DFT results

1. amorphous InGaZnO4, O atom (bonded to 1 In, 1 Ga and 2 Zn; 2.60 Å from the defect) at interstitial H (charge +1; as a hydroxyl; nearest metals Zn at 2.5 Å, Ga at 2.5 Å, In at 2.6 Å, Zn at 2.6 Å and In at 2.9 Å): HSE06 on r²SCAN geometries (remark: such values missed their lab check; a learned potential made the glass; includes a lasting rearrangement of the glass) oxygen-17 quadrupolar coupling C_Q 2.10 MHz